Calculated properties

1. otherwise Cl-passivated Si(001)-(2×1) surface, band of the Se-H stretch of SeH bonded to Si (one mode per cell) at the reacting site after the step H2Se(g) → SeH* + H* (at the two atoms of one dimer (bare Si and bare Si)), supercell cross-section 2.4 nm²: rev-vdW-DF2 (remark: not checked against measurements; the product may have lower forms) IR band intensity per simulation cell (electric field along the surface normal) 0.1 km/mol
2. alpha-alumina, Au interstitial defect, net magnetization 1 μB (q = 0), 0 μB (q = -1): HISS (remark: one charge is never the lowest (negative U); one vibration describes it poorly; such values missed their lab check) Huang–Rhys factor in charge state 0, starting from the geometry of charge state -1 66, ħω_eff, charge state q = 0, along the 0/-1 configuration coordinate 24 meV, Huang–Rhys factor in charge state -1, starting from the geometry of charge state 0 38, ħω_eff, charge state q = -1, along the 0/-1 configuration coordinate 36 meV, luminescence band width at 0 K for capture of an electron by the defect with charge 0 0.52 eV, PL band width W(0 K) for hole capture by the -1 state 0.59 eV
3. tetragonal (P42/nmc) Hf0.5Zr0.5O2 with Sc on 3.12% of the cation sites and Ta on 3.12% of the cation sites, stress-free, one quasi-random Hf15Zr15ScTaO64 cell: GGA-PBEsol (remark: not checked against measurements) ε∞ (mean) 5.40
4. wurtzite gallium nitride, Ga on the N site, charge +3, spin 1/2, about Cs symmetry, nucleus: N with 4 Ga at 1.85 to 1.97 Å, 3.49 Å from the atom with the most spin, mean of 2 alike: r2SCAN on HSE06 geometries (remark: this charge is never the stable one; in a test radical the isotropic part was over 25% off the all-electron value) ¹⁴N isotropic hyperfine coupling constant 7.47 MHz, nitrogen-14 anisotropic hyperfine parameter (A∥ − a)/2 1.67 MHz
5. InGaZnO4 (amorphous), In atom (bonded to 5 O; 2.66 Å from the defect) at interstitial H (charge +1; as a hydroxyl; nearest metals Ga at 2.3 Å, In at 2.7 Å, In at 2.8 Å, Ga at 2.8 Å and In at 3.0 Å): r²SCAN (remark: not checked against measurements; a learned potential made the glass; without the cell's charged background, about 0.2 eV higher per unit of positive charge; with the core hole its sign may differ) initial-state ΔBE(In 1s) vs. the In mean in the defect-free film 0.12 eV, In 1s binding energy shift without final-state effects, relative to the same atom in the absence of the defect 0.30 eV
6. amorphous GaF3, reaction Ga(hfac)3* → Ga vacancy + Ga(hfac)3(g) at a top Ga atom (originally bonded to 5 F), 1.39 nm² cell: ωB97M-V//r2SCAN+rVV10 (remark: not checked against measurements; a state may be metastable; crowded by its periodic images; one site of one small amorphous model) desorption energy of the etching product 1.72 eV
7. the reaction 5 Al(N(CH3)2)3(g) + Ti(N(CH3)2)2Cl2(g) → Al3Ti(s) + 2 AlCl(g) + 17 CH3NCH2(g) + 17/2 H2(g): rev-vdW-DF2 (remark: this method missed its lab check, putting depositions too far uphill) ΔE_rxn (electronic) 27.08 eV, Gibbs free energy change at 200 °C for gaseous reactants and products each at 1 bar 8.69 eV, Gibbs free energy change at 300 °C for gaseous reactants and products each at 1 bar 5.51 eV, Gibbs free energy change at 400 °C for gaseous reactants and products each at 1 bar 2.30 eV
8. polar orthorhombic (Pca21) ZrO2 with Ca on 9.38% of the cation sites and compensating vacancies on 4.69% of the O sites, stress-free, one quasi-random Zr29Ca3O61 cell, lowest unconstrained path found for polarization reversal in 32 formula units: GGA-PBEsol (remark: not checked against measurements; the polar phase is strongly distorted) polarization reversal barrier 60.2 meV per formula unit
9. polar orthorhombic (Pca21) ZrO2 with Ba on 3.12% of the cation sites and compensating vacancies on 1.56% of the O sites, clamped to the polar phase's (001) plane at +1% biaxial strain, in its own lowest orientation, one quasi-random Zr31BaO63 cell: r2SCAN+rVV10 (remark: not checked against measurements) total energy relative to the ferroelectric orthorhombic (Pca2_1) film -5.5 meV per formula unit
10. amorphous InGaO_x (In/Ga = 1/1), In atom (neighbours O at 2.12, 2.14, 2.22, 2.24, 2.31 and 2.44 Å; nearest metal In at 3.10 Å; 4.93 Å from the defect) at an O vacancy (charge +1; the missing O was bonded to 1 In and 2 Ga; nearest metals Ga at 1.7 Å, Ga at 1.7 Å, In at 2.6 Å, In at 3.6 Å and In at 3.9 Å): r²SCAN (remark: not checked against measurements; a learned potential made the glass; this method's Ga and In couplings were 30 to 70% too small in two measured radicals; the isotropic part lacks core polarization; this form is never the stable one in HSE06) isotropic hyperfine constant A_iso of ¹¹⁵In 142 MHz, smallest-magnitude principal value of the ¹¹⁵In hyperfine tensor 140 MHz, intermediate-magnitude principal value of the ¹¹⁵In hyperfine tensor 140 MHz, principal hyperfine parameter Aii of ¹¹⁵In (largest in magnitude) 147 MHz
11. reactant complex of the gas-phase ligand exchange Pt(acac)2 + AlCl3 → Pt(acac)Cl + Al(acac)Cl2, singlet; acac: acetylacetonate: PW6B95-D3(BJ)//ωB97X-D3(BJ) (remark: not checked against measurements; a run didn't converge) enthalpy relative to the separated reactants at 298 K -124.7 kJ/mol
12. Pca2_1 HfO2 (011) slab in vacuum (8 cation layers), polar axis along c, 1 H2O adsorbed on each surface per 37 Å² cell: r2SCAN+rVV10 (remark: not checked against measurements) average bond length of OH coordinated to 2 cations on the negatively polarized surface 2.19 angstrom, mean Bader charge on OH bonded to 2 cations at the negative polar face -0.70 e